We ran HSE06+D3(BJ) on In3Ga21Te10Br2S12 (No. 157) (intermediate pair configuration) and found that its calculated HOMO-LUMO gap is 0.067 eV.

We ran r2SCAN meta-GGA on Sc4Cu4Al4InSn3 (No. 71) and found that its electronic density of states near the Fermi level (within about 0.4 eV) is 0.370 states/eV per atom and its energy of mixing ΔE_mix (reference states: ScCuAlSn and ScCuAlIn, both in space group Pmmm) is -4.686 meV per atom.

We ran TASK on the (100) facet of SrAuP (No. 119) (film 4.3 angstroms in thickness) and found that its electron affinity (EA) is 1.58 eV.

We ran r2SCAN+rVV10 on a neutral Al-site vacancy (V(Al)) in Sc2Mn3Al (No. 166) (24-atom cell, μi = μi(pure element)) and found that its formation enthalpy is 3.06 eV.

We ran HLE16 on CuGaOS (No. 14) and found that its calculated VBM–CBM gap is 1.17 eV.

When BaCuSn2 (No. 63) is calculated with vdW-DF-C09, the electronic density of states near the Fermi level (within about 0.2 eV) is 0.423 states/eV per atom.

When a Ti-for-Y substitution (Ti(Y)) in hexagonal delafossite YCuO2 (1 in every 8 substituted) is calculated with r2SCAN+D3(BJ)-ATM, the net spin magnetization integrated over the cell is 1 μ_B and the largest local spin magnetic moment μ_spin is 0.789 μ_B.

We ran r2SCAN meta-GGA on ErPtSb (F-43m) and found that its electronic density of states near the Fermi level (within about 0.4 eV) is 1.402 states/eV per atom, its near-EF spin polarization is -95.38 % and its largest local spin magnetic moment μ_spin is 2.876 μ_B.

When Ga2AlN2P (No. 5) is calculated with r2SCAN meta-GGA, the lattice constant a is 4.826 Å, the unit-cell parameter b is 14.21 Å, the unit-cell edge length c is 3.402 Å, the mass per unit volume is 4.522 g cm⁻³, the average nearest-neighbor distance is 2.025 Å and the average distance from Ga to its 4 nearest neighbors is 2.069 Å.

We ran WC on C substituting for Si in thortveitite (Sc2Si2O7) (C2/m) (1 in 6) (remark: doubtful: it includes the strain energy of another functional's geometry) and found that its substitutional energy is 6.08 eV.

We ran PET-OMat-S (machine-learned potential) on the (010) facet of Sc5MoN6 (No. 12) (film 14.0 angstroms in thickness) and found that its γ_surf is 2.09 J/m².

When the (0001) surface of Ir3Al4 (R-3m) (20.2 Å film) is calculated with HSE06 hybrid DFT (remark: doubtful: it includes the strain energy of another functional's geometry), the γ_surf is 1.71 J/m².

When neutral antisite Li on the Ir sublattice (Li(Ir)) in LiNbIrAl (No. 216) (32-atom cell, μi = μi(pure element)) is calculated with optB88-vdW (remark: doubtful: it includes the strain energy of another functional's geometry), the formation enthalpy is 4.89 eV.

When a Nb-for-Ge substitution (Nb(Ge)) (4-fold site) in Ge3N4 (No. 141) (1 in every 12 substituted) is calculated with TPSS (remark: doubtful: it includes the strain energy of another functional's geometry), the substitutional energy is -0.27 eV.

When Y8Cu5AuZn2 (No. 139) is calculated with HISS (remark: doubtful: it includes the strain energy of another functional's geometry), the energy of mixing ΔE_mix (reference states: Y4Au3Zn and Y4Cu3Zn, both in space group P4/mmm) is -1.912 meV per atom.

When a neutral Cu-on-Pt antisite (site 3 of 4) in WPt9Cu2 (P4/mmm) (48-atom cell, from the pure elements) is calculated with PET-MAD-S 1.6 (machine-learned potential), the formation enthalpy is 0.10 eV.

We ran r2SCAN meta-GGA on a film, in (111) orientation, of NbW (around 7 Å in thickness) and found that its electronic density of states near the Fermi level (within about 0.2 eV) is 1.006 states/eV per atom.

We ran DFT (PBEsol) on Mg2Y3Sc (No. 123) and found that its volume is 26.9 Å³ per atom.

We ran HISS on a Cl-for-O substitution (Cl(O)) in Ba2SrRuO6 (No. 148) (1 in every 24 substituted) (remark: not the ground state) and found that its net spin magnetization integrated over the cell is 9 μ_B and its largest local spin magnetic moment μ_spin is 1.935 μ_B.

We ran r2SCAN meta-GGA on a (0001) film of Fe (about 8 Å thick, with Ni for the outermost Fe) and found that its calculated VBM–CBM gap is 0.00 eV.

We ran B3PW91 on Hf3ZrO8 (No. 111) and found that its calculated VBM–CBM gap is 5.95 eV.

We ran HSE03 on a sheet of Bi3SbGa2Te9 (Cm) (2 layers) (remark: doubtful) and found that its ionization potential is 5.14 eV.

When La3PSe2 (No. 71) is calculated with DFT-LDA (remark: doubtful: it includes the strain energy of another functional's geometry), the enthalpy of formation is -1.92 eV/atom.

We ran r2SCAN meta-GGA on a Se-for-Te substitution (Se(Te)) in Sc6CrTe2 (No. 189) (1 in every 6 substituted) and found that its substitutional energy is -0.48 eV.